Calculated properties

Crystal, Symmetry, System, Functional, Remark, Result
Ru2Si, Pnma, Si self-interstitial (Si_i), r²SCAN + dilute-defect thermodynamics, not checked against measurements; a host atom left its site as it relaxed; may depend on the cell's size, effective formation energy at low temperature (stoichiometric crystal) 3.09 eV
ZnInGaO4, R3m, "Sb on In's site, ordered model, charge +2, no free-carrier scattering, 1e20 defects/cm³", HSE06 (partly with r²SCAN force constants) + T-matrix and Boltzmann transport, "the same calculation in r2SCAN missed its lab check on dopants that give free carriers; the defect's scattering is probably a little low; the real, disordered material conducts heat much less well", lattice thermal conductivity at 300 K (perpendicular to c) 25.4 W/(m K); lattice thermal conductivity at 300 K (along c) 18.3 W/(m K)
AlH(CH3)* on Al/Ni-terminated NiAl(110) precovered with 7.5 Cl*/nm², -, lateral cell area: 0.94 nm², r²SCAN+rVV10//rev-vdW-DF2, the same calculation in rev-vdW-DF2 missed its lab check on clean surfaces, formation energy (against Al(s) and CH4(g)) -0.99 eV; change in adsorption energy from the clean surface (positive if weaker) -0.32 eV
α-quartz SiO2(0001) with 9.7 geminal silanols per nm², -, "Cl atom (bonded to Ta; Cl-Ta 2.31 Å; one of 4 alike) of intact adsorbed TaCl5, coverage 0.70 per nm²", r²SCAN ΔSCF on r²SCAN+rVV10 geometries, not checked against measurements, "core-level Cl 2p3/2 binding-energy shift (relative to Cl bonded to Ta in gaseous TaCl5, 2.27 Å from its heavy neighbour) -1.50 eV; initial-state part of the Cl 2p3/2 shift (relative to Cl bonded to Ta in gaseous TaCl5, 2.27 Å from its heavy neighbour) -0.75 eV; final-state (screening) part of the Cl 2p3/2 shift (relative to Cl bonded to Ta in gaseous TaCl5, 2.27 Å from its heavy neighbour) -0.75 eV"
gas-phase reaction SiF3N(CH3)2 → SiF3NCH3 + CH3, -, -, r²SCAN-D4//PBE0-D3(BJ), -, reaction enthalpy at 298 K 335.2 kJ/mol
formation of acac_ads and H_ads from Hacac_ads on the Mo(111) slab, -, "Hacac: acetylacetone (enol), acac: acetylacetonate", harmonic transition-state theory on r²SCAN+rVV10//rev-vdW-DF2, the same calculation in rev-vdW-DF2 missed its lab check on barriers, "log10 of the forward rate constant in s⁻¹ (200 °C) 9.9; log10 of the forward rate constant in s⁻¹ (300 °C) 10.6; log10 of the forward rate constant in s⁻¹ (400 °C) 11.0; log10 of the backward rate constant in s⁻¹ (300 °C, per site at unit coverages) -0.9; log10 of the reaction probability per collision from the gas (300 °C) 0.0"
Pca2_1 ZrO2 (100) slab in vacuum (6 cation layers), -, "polar axis c, 1×2 cell, bare, doped with 1 La for Zr and 1 interstitial H per 51 Å² cell, dopants in the outermost cation layer", r²SCAN on r²SCAN+rVV10 geometries, not checked against measurements; the doped film is only metastable, solution energy (taking up hexagonal La2O3 and H2O and giving off monoclinic ZrO2) -1.793 eV per La; change on doping in the vacuum-level step (face near the dopants minus far face) -0.90 eV
reaction 2 Ni(CH2CHCH2)Cp(g) + SiHCl3(g) + 3/5 H2(g) → Ni2Si(s) + 16/5 CpH(g) + 3 HCl(g), -, -, ωB97M-V with measured sublimation enthalpies and rev-vdW-DF2's formation energy of the solid, this method missed its lab check, reaction enthalpy at 298 K -1.14 eV
"hydroxylated monoclinic HfO2(-111), with 2.3 terminal OH and 2.3 bridging OH per nm²", -, "reaction OH* + aniline → NHPh* + H2O, 1.31 nm² cell, gas at 10 Pa", transition-state theory on HSE06-D3(BJ)//r²SCAN+rVV10, not checked against measurements; with estimated vibrations, Arrhenius activation energy of desorption of the gaseous product (250 °C) 0.97 eV; log10 of the rate constant of desorption of the gaseous product in s⁻¹ (250 °C) 7.2
ordered Hf0.5Zr0.5O2, Pc, "C on the O site adjacent to N on the O site (C_O–N_O), polar orthorhombic phase, alternating Hf and Zr (001) layers, charge state -1, one O site coordinated by 2 Hf (2.12–2.24 Å) and 2 Zr (2.15–2.26 Å), the other by 2 Zr (2.04–2.16 Å) and 1 Hf (2.13 Å)", r2SCAN meta-GGA, such values missed their lab check, "initial-state O 1s binding-energy shift from the perfect crystal (one atom 2.5 Å from the defect's centre, the lower in value of 2 sorts there) -0.28 eV; initial-state O 1s binding-energy shift from the perfect crystal (one atom 2.5 Å from the defect's centre, the higher in value of 2 sorts there) -0.22 eV; initial-state O 1s binding-energy shift from the perfect crystal (one atom 2.6 Å from the defect's centre) -0.33 eV; initial-state O 1s binding-energy shift from the perfect crystal (one atom 3.1 Å from the defect's centre) -0.24 eV; initial-state O 1s binding-energy shift from the perfect crystal (one atom 3.3 Å from the defect's centre, the lower in value of 2 sorts there) -0.18 eV; initial-state O 1s binding-energy shift from the perfect crystal (one atom 3.3 Å from the defect's centre, the higher in value of 2 sorts there) 0.07 eV"
a-GaZnO (Ga:Zn = 1:5), -, "11 non-hydroxyl O atoms (those within 4 Å of the defect) at interstitial H (charge +1; as a hydroxyl; nearest metals Zn at 2.3 Å, Zn at 2.4 Å, Zn at 2.5 Å, Zn at 2.7 Å and Zn at 2.7 Å)", r2SCAN meta-GGA, "not checked against measurements; a learned potential made the glass; includes a lasting rearrangement of the glass; without the cell's charged background, about 0.2 eV higher per unit of positive charge", mean initial-state O 1s binding-energy shift (relative to the same atoms without the defect) -0.10 eV
zinc-blende InP, -, "La on the In site (La_In), charge-neutral", PBEsol (partly with r²SCAN force constants) + T-matrix and Boltzmann transport, "the same calculation in r2SCAN missed its lab check; from a small supercell, whose images affect the defect strongly", threshold defect concentration (lowering the lattice thermal conductivity at 300 K by 10%) 9.8e+17 cm⁻³; threshold defect concentration (lowering the lattice thermal conductivity at 300 K by 50%) 2.4e+19 cm⁻³